First-principles data

Calculations on an O vacancy holding one H in amorphous InGaZnO4 of low density (5.24 g/cm³) (charge +1, with H bonded to Ga at 1.58 Å, and 2.77 Å from the nearest O) with r²SCAN (remark: a learned potential made the glass; this method's wavenumbers just missed their lab check) yield an ω_max of H (harmonic) of 1842 cm^-1 and a net Bader charge of H of -0.40 e.